{"compound": "ZrTiC2", "space_group": "R-3m", "system": "(10-14) surface", "method": "the study of adsorption in HSE06+D4 (starting from r2SCAN's structures)", "adsorption energy of H by HSE06+D4 [eV]": -0.87, "adsorption energy of N by HSE06+D4 [eV]": -0.52, "adsorption energy of H less that of N by HSE06+D4 [eV]": -0.35}